DFT results

At the transition-state theory on HSE06-D3(BJ)//r2SCAN+rVV10 level, the reaction [C8H17O3P]H* + HfCl4 → [C8H17O3P]HfCl3* + HCl at a full inhibitor layer of octylphosphonic acid (bound by OctPO3H2 + OH* → PC8H18O3* + H2O; 4.1 per nm²) on amorphous SiO2 with 4.1 OH/nm² (lateral cell area 1.45 nm², under 10 Pa of gas) (remark: not checked against measurements; a higher saddle may lie on the way; from a constrained structure, not a true saddle; one patch of a glass that a learned potential made; the slab has a lower form; the top may be a constrained point on the way into the layer; with estimated vibrations) shows an Arrhenius activation energy of the reaction from the adsorbed state at 250 °C of 0.59 eV, a common logarithm of the forward reaction rate coefficient (per second, from the adsorbed state) at 250 °C of 6.4 and a base-10 logarithm of the reactive sticking coefficient, 250 °C of -5.6.

At the transition-state theory on r2SCAN+rVV10 level, the reaction C8H20NSi* + H2O → SiMe2(nBu)(NMe2) + OH* at a full inhibitor layer of butyl(dimethylamino)dimethylsilane (bound by SiMe2(nBu)(NMe2) → SiC8H20N* + ½ H2; 2.0 per nm²) on W (110), bare (lateral cell area 1.48 nm², under 10 Pa of gas) (remark: this method missed its lab check on layers' densities and losses; a higher saddle may lie on the way) shows an Arrhenius activation energy of the reaction from the adsorbed state at 250 °C of 0.58 eV, a lg(A/s⁻¹) for the forward reaction of the adsorbed reactant, T = 250 °C of 11.5, a common logarithm of the forward reaction rate coefficient (per second, from the adsorbed state) at 250 °C of 5.9, a log10 of the reverse rate constant in s⁻¹ at 250 °C of -1.7 and a base-10 logarithm of the reactive sticking coefficient, 250 °C of -7.9.

According to transition-state theory on r2SCAN+rVV10, the reaction Ru(tmm)(CO)3 → Ru(tmm)(CO)2* + CO* (Ru(tmm)(CO)3 = tricarbonyl(trimethylenemethane)ruthenium) at a full inhibitor layer of butyl(dimethylamino)dimethylsilane (bound by SiMe2(nBu)(NMe2) → SiC8H20N* + ½ H2; 1.9 per nm²), less one molecule per cell, on Ru (0001), bare (lateral cell area 1.57 nm², under 10 Pa of gas) (remark: not checked against measurements; with estimated vibrations) has an Arrhenius activation energy of the reaction from the adsorbed state at 250 °C of 0.21 eV, a lg(A/s⁻¹) for the forward reaction of the adsorbed reactant, T = 250 °C of 13.1, a common logarithm of the forward reaction rate coefficient (per second, from the adsorbed state) at 250 °C of 11.1, a log10 of the reverse rate constant in s⁻¹ at 250 °C of 12.5 and a log10(forward TOF / s⁻¹) at 250 °C, without the back reaction of 4.2.

At the transition-state theory on r2SCAN+rVV10 level, the reaction [C6H6N]* + SiH3(NSi2H6) → NSi2H6* + [C6H6N]SiH3 at a full inhibitor layer of aniline (bound by aniline → C6H6N* + ½ H2; 5.4 per nm²) on Cu (111), bare (lateral cell area 1.48 nm², under 10 Pa of gas) (remark: not checked against measurements; a surface atom is drawn up, over an unknown barrier; an inhibitor lifts off the surface, over an unknown barrier; from a constrained structure, not a true saddle; with estimated vibrations) shows an Arrhenius activation energy of the reaction from the adsorbed state at 250 °C of 2.76 eV, a lg(A/s⁻¹) for the forward reaction of the adsorbed reactant, T = 250 °C of 10.0, a common logarithm of the forward reaction rate coefficient (per second, from the adsorbed state) at 250 °C of -16.7 and a base-10 logarithm of the reactive sticking coefficient, 250 °C of -30.8.

At the transition-state theory on HSE06-D3(BJ)//r2SCAN+rVV10 level, the reaction O-H* + Hf(OiPr)4 → O-Hf(OiPr)3* + iPrOH (Hf(OiPr)4 = tetraisopropoxohafnium) at a full inhibitor layer of (dimethylamino)trimethylsilane (bound by SiMe3(NMe2) + H* → SiC3H9* + C2H7N; 2.5 per nm²) on amorphous HfO2 with 6.7 OH/nm² (lateral cell area 1.19 nm², under 10 Pa of gas) (remark: not checked against measurements; a surface atom is drawn up, over an unknown barrier; crowded by its periodic images; from a constrained structure, not a true saddle; one patch of a glass that a learned potential made; the top may be a constrained point on the way into the layer; with estimated vibrations) shows an Arrhenius activation energy of the reaction from the adsorbed state at 250 °C of 1.29 eV and a common logarithm of the forward reaction rate coefficient (per second, from the adsorbed state) at 250 °C of -0.8.

At the transition-state theory on r2SCAN+rVV10 level, the reaction MoO2Cl2 → MoO2Cl* + Cl* at a full inhibitor layer of pyridine (bound by pyridine → C5H4N* + ½ H2; 5.2 per nm²), less one molecule per cell, on bare TaN(100), cubic phase, distorted (lateral cell area 1.54 nm², under 10 Pa of gas) (remark: not checked against measurements; a lower path may exist; from a constrained structure, not a true saddle; the ideal slab's distortion is peculiar to this cell; the top may be a constrained point on the way into the layer; with estimated vibrations) shows an Arrhenius activation energy of the reaction from the adsorbed state at 400 °C of 2.65 eV, a lg(A/s⁻¹) for the forward reaction of the adsorbed reactant, T = 400 °C of 15.5, a common logarithm of the forward reaction rate coefficient (per second, from the adsorbed state) at 400 °C of -4.3, a log10 of the reverse rate constant in s⁻¹ at 400 °C of -2.4 and a log10(forward TOF / s⁻¹) at 400 °C, without the back reaction of -4.3.

At the transition-state theory on optB88-vdW//r2SCAN+rVV10 level, the reaction O-H* + Ru(cymene)(chd) → O-Ru(cymene)(chd·H)* (Ru(cymene)(chd) = (1,3-cyclohexadiene)(p-cymene)ruthenium) on TiN(111) with a full monolayer of O at the next-layer N lattice sites and 1/3 ML H bonded to O (lateral cell area 0.93 nm², under 10 Pa of gas) (remark: r2SCAN+rVV10 missed its lab check on sticking probabilities; a higher saddle may lie on the way; crowded by its periodic images) shows an Arrhenius activation energy of the reaction from the adsorbed state at 250 °C of 1.03 eV, a common logarithm of the forward reaction rate coefficient (per second, from the adsorbed state) at 250 °C of 3.1, a log10 of the reverse rate constant in s⁻¹ at 250 °C of 7.9 and a log10(forward TOF / s⁻¹) at 250 °C, without the back reaction of 2.3.

At the transition-state theory on optB88-vdW//r2SCAN+rVV10 level, the reaction O-H* + MoO2(acac)2 → O-MoO2(acac)* + Hacac (MoO2(acac)2 = bis(acetylacetonato)dioxomolybdenum) on Cu2O(100) with 5.6 bridging OH per nm² (a model of copper's native oxide) (1.43 nm² cell, gas at 10 Pa) (remark: r2SCAN+rVV10 missed its lab check on sticking probabilities; a lower path may exist; crowded by its periodic images; the saddle covers only part of the step) shows an Arrhenius activation energy of the reaction from the adsorbed state at 250 °C of 0.54 eV, a common logarithm of the forward reaction rate coefficient (per second, from the adsorbed state) at 250 °C of 7.7 and a base-10 logarithm of the reactive sticking coefficient, 250 °C of -0.1.